formula  system  method  change in the cell's outward dipole (with the products adsorbed, from the surface before the step) [e Å]
(101)-oriented α-cristobalite SiO₂ with 4.9 single surface silanol groups per square nanometer  etch step (*O)3Si(OH) + H3PO4(g) → (*O)2Si(OH)(OPO(OH)2) + *OH (H3PO4 breaking the Si-O back bond), lateral cell size: 1.63 nm²  r2SCAN+rVV10  0.40